Computed values

Calculations on CdCl2-type cobaltous chloride with r²SCAN+D3 (remark: D3 may have made this false) yield a Co spin moment of 2.60 Bohr magnetons. In the lab, it shows an ordered moment of 3.1 μB (rhombohedral, for Co, neutron diffraction).